Relaxed structures from a DFT study of NH adsorbed on Ru/Si-terminated CsCl-type RuSi(110) precovered with 14.4 Si per nm²

They can include metastable forms and reference structures, such as a clean host or a free molecule. Learned potentials proposed many of the starting structures, and made any amorphous part.

A slab (HNRu32Si46), relaxed in rev-vdW-DF2 with the first 32 atoms held:
80
Lattice="10.1525 0 0 -3.3842 9.5719 0 0 0 22.5" pbc="T T F"
Ru 0.846 1.196 6
Si 3.384 1.196 6
Ru 5.922 1.196 6
Si 8.46 1.196 6
Si 0 3.59 6
Ru 2.538 3.59 6
Si 5.076 3.59 6
Ru 7.614 3.59 6
Ru -0.846 5.982 6
Si 1.692 5.982 6
Ru 4.23 5.982 6
Si 6.768 5.982 6
Si -1.692 8.375 6
Ru 0.846 8.375 6
Si 3.384 8.375 6
Ru 5.922 8.375 6
Si 0 0 8.072
Ru 2.538 0 8.072
Si 5.076 0 8.072
Ru 7.614 0 8.072
Ru -0.846 2.393 8.072
Si 1.692 2.393 8.072
Ru 4.23 2.393 8.072
Si 6.768 2.393 8.072
Si -1.692 4.786 8.072
Ru 0.846 4.786 8.072
Si 3.384 4.786 8.072
Ru 5.922 4.786 8.072
Ru -2.538 7.179 8.072
Si 0 7.179 8.072
Ru 2.538 7.179 8.072
Si 5.076 7.179 8.072
Ru 2.543 3.591 10.134
Si 5.097 3.619 10.133
Ru 7.611 3.587 10.119
Ru 4.229 5.981 10.138
Si 6.795 6.017 10.125
Ru 0.834 8.377 10.125
Ru 5.942 8.373 10.139
Si 8.429 1.143 10.163
Ru 0.855 1.198 10.151
Si 3.416 1.232 10.151
Ru 5.913 1.19 10.153
Si -0.022 3.541 10.163
Si 1.654 5.929 10.164
Ru -0.867 5.99 10.177
Si 3.355 8.322 10.154
Si -1.676 8.406 10.164
Si 6.732 2.421 12.146
Si 0.036 0.063 12.205
Ru 2.653 0.12 12.239
Ru 9.136 2.253 12.207
Si 1.72 2.355 12.178
Ru 4.311 2.563 12.241
Ru 0.765 4.585 12.228
Si -1.659 4.728 12.181
Si 3.414 4.817 12.208
Ru 6.023 4.931 12.186
Ru 2.368 7.029 12.194
Si 5.064 7.144 12.177
Si -0.067 7.238 12.158
Ru 4.147 9.371 12.205
Si 1.732 9.517 12.176
Ru -2.508 7.378 12.309
Si 7.444 5.821 14.249
Si 4.144 1.073 14.32
Si 6.425 0.302 14.415
Si -0.237 1.33 14.428
Si 7.745 2.24 14.436
Si 3.25 6.079 14.431
Si 1.023 6.798 14.382
Si 1.163 3.239 14.464
Si 3.668 3.508 14.52
Si 6.041 3.95 14.46
Si -0.431 4.96 14.464
Si 4.507 8.07 14.497
Si 6.901 8.399 14.486
Si -0.419 8.655 14.509
N -1.823 8.457 15.531
H -1.848 8.961 16.42

A slab (HNRu32Si46), relaxed in rev-vdW-DF2 with the first 32 atoms held:
80
Lattice="10.1525 0 0 -3.3842 9.5719 0 0 0 22.5" pbc="T T F"
Ru 0.846 1.196 6
Si 3.384 1.196 6
Ru 5.922 1.196 6
Si 8.46 1.196 6
Si 0 3.59 6
Ru 2.538 3.59 6
Si 5.076 3.59 6
Ru 7.614 3.59 6
Ru -0.846 5.982 6
Si 1.692 5.982 6
Ru 4.23 5.982 6
Si 6.768 5.982 6
Si -1.692 8.375 6
Ru 0.846 8.375 6
Si 3.384 8.375 6
Ru 5.922 8.375 6
Si 0 0 8.072
Ru 2.538 0 8.072
Si 5.076 0 8.072
Ru 7.614 0 8.072
Ru -0.846 2.393 8.072
Si 1.692 2.393 8.072
Ru 4.23 2.393 8.072
Si 6.768 2.393 8.072
Si -1.692 4.786 8.072
Ru 0.846 4.786 8.072
Si 3.384 4.786 8.072
Ru 5.922 4.786 8.072
Ru -2.538 7.179 8.072
Si 0 7.179 8.072
Ru 2.538 7.179 8.072
Si 5.076 7.179 8.072
Ru 0.852 1.191 10.146
Si 3.361 1.167 10.146
Si 5.051 3.549 10.135
Ru 2.537 3.589 10.136
Ru 7.617 3.597 10.122
Si 6.744 5.949 10.136
Ru 4.228 5.979 10.146
Ru 0.843 8.385 10.124
Ru 5.925 8.365 10.118
Ru 5.919 1.213 10.168
Si 8.5 1.231 10.154
Si 0.032 3.638 10.157
Ru -0.836 5.993 10.172
Si 1.726 6.021 10.173
Si -1.717 8.332 10.16
Si 3.422 8.427 10.161
Si 4.987 0.034 12.157
Ru 7.791 0.127 12.208
Si 1.656 2.416 12.18
Si 6.853 2.367 12.174
Ru -0.757 2.593 12.203
Ru 5.817 4.637 12.2
Si 3.413 4.799 12.201
Si 8.41 4.808 12.168
Ru 7.455 7.048 12.236
Si 5.041 7.136 12.209
Si 0.057 7.169 12.195
Ru 2.614 7.391 12.2
Ru -0.933 9.431 12.234
Si -3.347 9.566 12.169
Ru 4.066 2.29 12.261
Ru 1.021 4.931 12.257
Si 5.471 2.92 14.215
Si -1.395 7.713 14.298
Si 7.004 1.082 14.425
Si 0.323 2.027 14.403
Si 2.784 2.213 14.446
Si 2.261 8.752 14.403
Si 9.12 0.11 14.48
Si -1.162 3.893 14.455
Si 6.755 4.859 14.499
Si 2.302 5.137 14.525
Si 0.114 5.865 14.474
Si 3.764 6.943 14.46
Si 6.33 7.248 14.521
Si -0.006 9.53 14.616
N 2.739 3.692 15.419
H 3.461 3.829 16.133

A slab (HNRu32Si46), relaxed in rev-vdW-DF2 with the first 32 atoms held:
80
Lattice="10.1525 0 0 -3.3842 9.5719 0 0 0 22.5" pbc="T T F"
Ru 0.846 1.196 6
Si 3.384 1.196 6
Ru 5.922 1.196 6
Si 8.46 1.196 6
Si 0 3.59 6
Ru 2.538 3.59 6
Si 5.076 3.59 6
Ru 7.614 3.59 6
Ru -0.846 5.982 6
Si 1.692 5.982 6
Ru 4.23 5.982 6
Si 6.768 5.982 6
Si -1.692 8.375 6
Ru 0.846 8.375 6
Si 3.384 8.375 6
Ru 5.922 8.375 6
Si 0 0 8.072
Ru 2.538 0 8.072
Si 5.076 0 8.072
Ru 7.614 0 8.072
Ru -0.846 2.393 8.072
Si 1.692 2.393 8.072
Ru 4.23 2.393 8.072
Si 6.768 2.393 8.072
Si -1.692 4.786 8.072
Ru 0.846 4.786 8.072
Si 3.384 4.786 8.072
Ru 5.922 4.786 8.072
Ru -2.538 7.179 8.072
Si 0 7.179 8.072
Ru 2.538 7.179 8.072
Si 5.076 7.179 8.072
Ru 0.85 1.198 10.144
Si 3.41 1.23 10.133
Ru 2.543 3.588 10.136
Ru 7.601 3.59 10.122
Ru 4.239 5.979 10.149
Si -1.668 8.407 10.137
Ru 0.841 8.371 10.121
Ru 5.935 8.376 10.12
Si 8.423 1.143 10.16
Ru 5.899 1.199 10.177
Si -0.028 3.54 10.165
Si 5.094 3.621 10.153
Si 1.656 5.937 10.155
Ru -0.854 5.973 10.165
Si 6.801 6.019 10.163
Si 3.364 8.328 10.155
Si 0.035 0.046 12.207
Ru 2.646 0.144 12.195
Ru 9.135 2.252 12.192
Si 1.689 2.36 12.209
Si 6.703 2.47 12.159
Ru 0.759 4.581 12.233
Si -1.665 4.737 12.188
Si 3.345 4.825 12.167
Ru 6.03 4.911 12.241
Ru 2.382 7.035 12.202
Si -0.033 7.214 12.169
Si 5.098 7.151 12.173
Ru -2.464 7.365 12.237
Ru 4.172 9.369 12.207
Si 1.745 9.496 12.185
Ru 4.258 2.595 12.287
Si 4.141 1.062 14.225
Si 7.535 5.926 14.316
Si 6.389 0.224 14.429
Si -0.204 1.311 14.448
Si 7.744 2.128 14.393
Si 3.96 3.866 14.421
Si 3.316 6.232 14.393
Si 1.038 3.27 14.502
Si -0.365 5.115 14.451
Si 1.048 6.997 14.461
Si 4.656 8.151 14.475
Si 7.142 8.366 14.518
Si -0.619 8.777 14.51
Si 6.279 4.016 14.633
N 2.562 3.335 15.373
H 2.519 3.616 16.357

A slab (HNRu32Si46), relaxed in rev-vdW-DF2 with the first 32 atoms held:
80
Lattice="10.1525 0 0 -3.3842 9.5719 0 0 0 22.5" pbc="T T F"
Ru 0.846 1.196 6
Si 3.384 1.196 6
Ru 5.922 1.196 6
Si 8.46 1.196 6
Si 0 3.59 6
Ru 2.538 3.59 6
Si 5.076 3.59 6
Ru 7.614 3.59 6
Ru -0.846 5.982 6
Si 1.692 5.982 6
Ru 4.23 5.982 6
Si 6.768 5.982 6
Si -1.692 8.375 6
Ru 0.846 8.375 6
Si 3.384 8.375 6
Ru 5.922 8.375 6
Si 0 0 8.072
Ru 2.538 0 8.072
Si 5.076 0 8.072
Ru 7.614 0 8.072
Ru -0.846 2.393 8.072
Si 1.692 2.393 8.072
Ru 4.23 2.393 8.072
Si 6.768 2.393 8.072
Si -1.692 4.786 8.072
Ru 0.846 4.786 8.072
Si 3.384 4.786 8.072
Ru 5.922 4.786 8.072
Ru -2.538 7.179 8.072
Si 0 7.179 8.072
Ru 2.538 7.179 8.072
Si 5.076 7.179 8.072
Si 0.002 3.574 10.13
Ru 2.539 3.589 10.126
Ru 7.603 3.582 10.101
Ru -0.843 5.98 10.085
Si 1.708 5.986 10.13
Si 6.77 5.974 10.108
Si -1.684 8.377 10.107
Ru 0.849 8.389 10.101
Ru 0.851 1.179 10.173
Si 3.387 1.207 10.157
Ru 5.93 1.191 10.173
Si 8.463 1.202 10.213
Si 5.067 3.582 10.157
Ru 4.248 5.983 10.174
Si 3.38 8.371 10.214
Ru 5.873 8.41 10.223
Ru 0.845 4.786 12.139
Si 8.433 4.784 12.085
Ru -2.48 7.137 12.119
Si -0.007 7.204 12.084
Si 1.705 2.395 12.245
Ru 4.204 2.409 12.231
Si 6.791 2.403 12.181
Ru -0.865 2.503 12.19
Si 3.386 4.773 12.244
Ru 5.943 4.756 12.206
Si 5.172 7.094 12.219
Ru 2.427 7.162 12.191
Si -3.276 9.512 12.217
Si 1.689 9.549 12.18
Ru -0.815 9.561 12.205
Ru 7.536 0.056 12.421
Si -0.579 4.293 14.238
Si 0.833 6.291 14.239
Si 9.341 0.565 14.276
Si 3.763 0.694 14.293
Si 5.673 3.394 14.293
Si 4.272 7.75 14.275
Si 7.288 5.116 14.407
Si -0.709 8.169 14.402
Si 0.714 2.348 14.478
Si 3.098 5.719 14.477
Si 7.261 7.423 14.474
Si 7.293 1.633 14.569
Si 3.303 3.045 14.559
Si 2.578 9.32 14.565
N 5.867 8.412 15.163
H 5.836 8.435 16.192
